At the r2SCAN+rVV10 level, Hg2SnF6 (space group P-1) shows a shortest Sn–F distance of 1.95 angstrom and a shortest Hg–F distance of 2.21 angstrom.